Computed values

3C-carborundum (F-43m), titanium dopant on a carbon site, q = +1, S = 1/2, Ti displaced into an interstitial-vacancy-like configuration, without electron-phonon scattering; PBEsol (partly with r2SCAN force constants) + T-matrix and Boltzmann transport (remark: the same calculation in r2SCAN missed its lab check on dopants that give free carriers; the defect's scattering is probably a little low; leaves out scattering by the defect's spin or reorientation; may not be converged in the phonon mesh; from a small supercell, whose images affect the defect strongly; sensitive to a small gap between the defect's levels); threshold defect concentration (lowering the lattice thermal conductivity at 300 K by 10%) 2.1e+18 cm⁻³; threshold defect concentration (lowering the lattice thermal conductivity at 300 K by 50%) 3.6e+19 cm⁻³
pentatitanium trisilicide (P63/mcm), Bi solute, rich limits from the elemental reference phases or the onset of spontaneous vacancy formation, neglecting secondary compound phases; RPBE on r2SCAN geometries (remark: the same calculation in r2SCAN missed its lab check); equilibrium activation energy of diffusion by Ti vacancies, from its most stable site (Ti-rich) 7.59 eV; equilibrium activation energy of diffusion by Ti vacancies, from its most stable site (Si-rich) 3.37 eV
an extra Co atom in amorphous sp²-bonded BN, charge +2, Fermi level at mid-gap, mean over cells' lowest sites; r2SCAN+rVV10 on r2SCAN geometries (remark: not checked against measurements; the glass is a bond-switching model; the glass settled further in some cells); solution energy (against bulk Co) 2.17 eV; solution energy (against a free Co atom) -2.72 eV
molybdenum (Im-3m), decohesion at a (100) layer of iron atoms substituting for molybdenum, iron sheet concentration 2.52/nm², equivalent to 1 in every 4 primitive planar cells, neutral supercell, to be split at an interlayer distance of 1.58 Å, Fe in the still intact crystal; r2SCAN meta-GGA (remark: r2SCAN probably overstates the clean faces' magnetism); Bader charge of Fe -0.04 e; shortest Fe-Mo distance 2.726 Å; magnetic moment of Fe 2.95 μB; expansion normal to the sheet -0.04 Å
amorphous multicomponent oxide with In, Ga and Zn cations in a mole ratio of 3:2:1, O atom (neighbours In at 2.08 Å (which has 5 O), In at 2.16 Å (5 O), In at 2.34 Å (6 O); 2.19 Å from the defect) at an O vacancy holding two H (charge 0; as two H on metals; the missing O was bonded to 2 In, 1 Ga and 1 Zn; nearest metals Zn at 1.7 Å, Ga at 2.0 Å, In at 2.8 Å, In at 2.8 Å and In at 3.2 Å); HSE06 on r2SCAN geometries (remark: such values missed their lab check; a learned potential made the glass; includes a lasting rearrangement of the glass); quadrupole coupling C_Q of ¹⁷O 4.74 MHz; field-gradient asymmetry η 0.89
(111) BaTiO3/BaZrO3 perovskite SL, 1/1 cation-layer stacking, stress-free; DFT-LDA (remark: not checked against measurements); energy relative to 0.5 perovskite BaTiO3 + 0.5 perovskite BaZrO3 -11.6 meV per formula unit
clean diamond(100)-(2×1) surface with symmetric dimers, etch step NF3(g) → F (on 1 C) + NF2 (near the surface, with no covalent bond to it) (NF3 breaking its N-F bond), periodic slab with a lateral area of 1.01 nm²; HSE06-D3(BJ)//r2SCAN+rVV10 (remark: a structure isn't fully relaxed; its k-points omit Γ, so the gap may be too wide; r2SCAN+rVV10's magnetism here may be an artefact); calculated gap of the thin slab with its surface states (with the products adsorbed) 2.57 eV
Al2O3 on 4H-SiC(0001), O vacancy (charge -2; 1.8 Å into the amorphous Al2O3 from the interface at the C face (000-1) of 4H-SiC; nearest its centre are Al at 1.2 Å, Al at 1.8 Å and Al at 2.0 Å) in a stack; PBEsol on HSE06 geometries (remark: atoms' shifts narrowly missed their lab check; one small model of the interface); initial-state Al 2p binding-energy shift caused by the defect (one atom 1.2 Å from the defect's centre) -2.26 eV; initial-state Al 2p binding-energy shift caused by the defect (one atom 1.8 Å from the defect's centre) -1.72 eV; initial-state Al 2p binding-energy shift caused by the defect (one atom 2.0 Å from the defect's centre) -1.74 eV; initial-state O 1s binding-energy shift caused by the defect (one atom 2.5 Å from the defect's centre, the 3rd highest in value of 3 sorts there) -1.17 eV; initial-state O 1s binding-energy shift caused by the defect (one atom 2.5 Å from the defect's centre, the 2nd highest in value of 3 sorts there) -0.71 eV; initial-state O 1s binding-energy shift caused by the defect (one atom 2.5 Å from the defect's centre, the highest in value of 3 sorts there) -0.61 eV